{"compound": "PtS2", "space_group": "P-3m1", "system": "on the lattice of NiS2", "method": "r2SCAN+D3(BJ)", "elastic stiffness c44 [GPa]": 91.64, "VRH Poisson's ratio": 0.264}
{"compound": "NaSc2BiO6", "space_group": "R3", "method": "SevenNet-0 (machine-learned potential)", "elastic stiffness c44 [GPa]": 46.89, "VRH Poisson's ratio": 0.311, "longitudinal acoustic velocity (polycrystalline average) [km s⁻¹]": 5.741, "polycrystalline transverse sound velocity [km s⁻¹]": 3.005, "Debye temperature (elastic) [K]": 423.8}